First-principles data

adsorbate-free W(110) surface, ordered monolayer of the phosphonic acid C10H6F17O3P (R-PO(OH)2 → RPO3H* + ½ H2, R = 1H,1H,2H,2H-perfluorodecyl), surface density 3.54 molecules per nm², 1 in each cell by rev-vdW-DF2 (remark: not checked against measurements) → average reaction energy per adsorbate (uncoated surface and gas as reference, negative = favourable) -3.21 eV, monolayer formation energy per unit area from the uncoated surface and the gas (negative if favourable) -11.4 eV/nm², bare-substrate work function 5.07 eV
bare m-WO₃(001) surface, ordered monolayer of the carboxylic acid C13H10O2 (R-COOH → RCOO* + H*, R = biphenyl-4-yl, H* on a surface anion), surface density 1.84 molecules per nm², 1 in each cell by r2SCAN+rVV10 on rev-vdW-DF2 geometries (remark: not checked against measurements; protons moved, so the layer isn't quite the equation's product) → average reaction energy per adsorbate (uncoated surface and gas as reference, negative = favourable) -1.85 eV
uncoated TiN(100) substrate, ordered monolayer of the phosphonic acid C12H11O3P (R-PO(OH)2 → RPO3H* + ½ H2, R = biphenyl-4-yl), surface density 3.74 molecules per nm², 1 in each cell by rev-vdW-DF2 (remark: not checked against measurements) → average reaction energy per adsorbate (uncoated surface and gas as reference, negative = favourable) -3.72 eV, monolayer formation energy per unit area from the uncoated surface and the gas (negative if favourable) -13.9 eV/nm², bare-substrate work function 3.20 eV
bare m-HfO₂(-111) surface, ordered monolayer of the amine C10H6F17N (R-NH2 → RNH2*, R = 1H,1H,2H,2H-perfluorodecyl), surface density 2.29 molecules per nm², 1 in each cell by BEEF-vdW on rev-vdW-DF2 geometries (remark: not checked against measurements) → average reaction energy per adsorbate (uncoated surface and gas as reference, negative = favourable) -1.87 eV
bare α-Al2O3(0001), ordered monolayer of the carboxylic acid C12H22O2 (R-COOH → RCOO* + H*, R = undec-10-enyl, H* on a surface anion), 2.56 molecules per nm², 1 per cell by rev-vdW-DF2 (remark: not checked against measurements) → average reaction energy per adsorbate (uncoated surface and gas as reference, negative = favourable) -2.95 eV, monolayer formation energy per unit area from the uncoated surface and the gas (negative if favourable) -7.5 eV/nm²
adsorbate-free Cu(100) surface, ordered monolayer of the thiol C11H24OS (R-SH → RS* + ½ H2, R = 11-hydroxyundecyl), surface density 3.94 molecules per nm², 1 in each cell by r2SCAN+rVV10 on rev-vdW-DF2 geometries (remark: not checked against measurements; without the metal adatoms that real thiolates bind) → average reaction energy per adsorbate (uncoated surface and gas as reference, negative = favourable) -2.72 eV
α-cristobalite SiO₂(101) with 4.9 Q³ silanols per nm², ordered monolayer of the silanetriol C2H8O3Si (O-H* + R-Si(OH)3 → O-Si(OH)2R* + H2O, R = ethyl), surface density 4.9 molecules per nm², 2 in each cell by rev-vdW-DF2 (remark: not checked against measurements; the silanes aren't cross-linked) → average reaction energy per adsorbate (uncoated surface and gas as reference, negative = favourable) -0.80 eV, monolayer formation energy per unit area from the uncoated surface and the gas (negative if favourable) -3.9 eV/nm²
adsorbate-free Mo(110) surface, ordered monolayer of the phosphonic acid C2H7O3P (R-PO(OH)2 → RPO3H* + ½ H2, R = ethyl), surface density 4.09 molecules per nm², 2 in each cell by r2SCAN+rVV10 on rev-vdW-DF2 geometries (remark: not checked against measurements) → average reaction energy per adsorbate (uncoated surface and gas as reference, negative = favourable) -3.06 eV, bare-substrate work function 4.77 eV
bare m-ZrO₂(-111) surface, ordered monolayer of the carboxylic acid C11H5F17O2 (R-COOH → RCOO* + H*, R = 1H,1H,2H,2H-perfluorodecyl, H* on a surface anion), surface density 2.25 molecules per nm², 1 in each cell by BEEF-vdW on rev-vdW-DF2 geometries (remark: not checked against measurements) → average reaction energy per adsorbate (uncoated surface and gas as reference, negative = favourable) -2.69 eV
adsorbate-free Au(111) surface, ordered monolayer of the carboxylic acid C9H18O2 (R-COOH → RCOO* + ½ H2, R = octyl), surface density 4.58 molecules per nm², 1 in each cell by rev-vdW-DF2 (remark: not checked against measurements; without the herringbone reconstruction) → average reaction energy per adsorbate (uncoated surface and gas as reference, negative = favourable) -0.34 eV, monolayer formation energy per unit area from the uncoated surface and the gas (negative if favourable) -1.5 eV/nm², bare-substrate work function 5.44 eV
H:Si(100)-(2×1) with one Si–H bond per dimer atom, ordered monolayer of the alkene C12H7F17 (Si-H* + R-CH=CH2 → Si-CH2CH2R*, R = 1H,1H,2H,2H-perfluorodecyl), surface density 2.26 molecules per nm², 2 in each cell by optB88-vdW on rev-vdW-DF2 geometries (remark: not checked against measurements) → average reaction energy per adsorbate (uncoated surface and gas as reference, negative = favourable) -2.54 eV
bare Cu2O(111), ordered monolayer of the alcohol C8H18O (R-OH → RO* + H*, R = octyl, H* on a surface anion), 3.23 molecules per nm², 1 per cell by optB88-vdW on rev-vdW-DF2 geometries (remark: not checked against measurements; a non-stoichiometric surface may be more stable; protons moved, so the layer isn't quite the equation's product; includes a rearrangement of the surface) → average reaction energy per adsorbate (uncoated surface and gas as reference, negative = favourable) -2.09 eV
bare Ru(0001), ordered monolayer of the phosphonic acid C6H7O3P (R-PO(OH)2 → RPO3H* + ½ H2, R = phenyl), 4.54 molecules per nm², 2 per cell by optB88-vdW on rev-vdW-DF2 geometries (remark: not checked against measurements) → average reaction energy per adsorbate (uncoated surface and gas as reference, negative = favourable) -2.62 eV
β-Si₃N₄(0001) terminated with 6.0 OH nm⁻² and 6.0 NH nm⁻², ordered monolayer of the silanetriol C18H40O3Si (O-H* + R-Si(OH)3 → O-Si(OH)2R* + H2O, R = octadecyl), surface density 4 molecules per nm², 2 in each cell by BEEF-vdW on rev-vdW-DF2 geometries (remark: not checked against measurements; the silanes aren't cross-linked) → average reaction energy per adsorbate (uncoated surface and gas as reference, negative = favourable) -1.21 eV
bare anatase TiO2(101), ordered monolayer of the sulfonic acid C12H26O3S (R-SO3H → RSO3* + H*, R = dodecyl, H* on a surface anion), 5.17 molecules per nm², 2 per cell by BEEF-vdW on rev-vdW-DF2 geometries (remark: not checked against measurements) → average reaction energy per adsorbate (uncoated surface and gas as reference, negative = favourable) -1.67 eV
adsorbate-free Ag(111) surface, ordered monolayer of the phosphonic acid C12H27O3P (R-PO(OH)2 → RPO3H* + ½ H2, R = dodecyl), surface density 3.47 molecules per nm², 1 in each cell by r2SCAN+rVV10 on rev-vdW-DF2 geometries (remark: not checked against measurements) → average reaction energy per adsorbate (uncoated surface and gas as reference, negative = favourable) -2.27 eV, bare-substrate work function 4.57 eV